Computed values

rev-vdW-DF2 gives the reaction Ta(NH3)Cp(CO)3* → Ta(NH3)Cp(CO)2* + CO* on N-terminated ε-TaN(10-11) (remark: this method missed its lab check; the barrier may be too low, as DFT didn't follow the whole path) an activation energy (E<sub>a</sub>) relative to the adsorbed reactant state of 0.42 eV.